{"compound": "hexagonal Sc3IrIn3Si2", "space_group": "P-62m", "method": "DFT-r2SCAN", "formation enthalpy [eV/atom]": -0.64}
{"compound": "monoclinic MnGa2MoO6", "space_group": "C2/c", "method": "r2SCAN+U", "formation enthalpy [eV/atom]": -2.08}